DFT results

Ni(acac) adsorbed on Ni/Si-terminated NiSi(010) (axes b < a < c), acac: acetylacetonate
functional: optB88-vdW//rev-vdW-DF2
remark: the same calculation in rev-vdW-DF2 missed its lab check
ΔEf [Ni(s), CH4(g), H2O(g), H2(g) reference]: 3.34 eV

one N atom replacing one O atom in amorphous In-Ga oxide (In:Ga atomic ratio 1:2), threefold O site in the pristine host with Ga at 1.84 Å and In at 2.11 and 2.19 Å, EF = EC, ½N2 and ½O2 as references
functional: HISS
remark: a learned potential made the glass; not checked against measurements, and a related check on crystals missed; a single hole may be bound too weakly; one site in one model
formation energy in charge state 0: 4.67 eV

CH3C(CH)NC(CH3)N adsorbed on Al/Ni-terminated NiAl(110)
functional: rev-vdW-DF2
remark: this method missed its lab check
reaction energy to form it from the gases CH4, NH3 and H2: 5.08 eV

SiH adsorbed on the Si-terminated C54-TiSi2(111) surface precovered with 17.6 Si atoms/nm², in-plane cell area 1.36 nm²
functional: RPBE//rev-vdW-DF2
remark: the same calculation in rev-vdW-DF2 missed its lab check on clean surfaces; the surface itself rearranges; the layer rearranges into a lower form than its reference; an adsorbed state may be short-lived; the layer has a lower arrangement that the search missed; the search may have missed a lower arrangement of the layer
formation energy referenced to gas-phase SiH4 and H2: 0.14 eV
adsorption energy difference from the bare surface (positive if weaker): -0.06 eV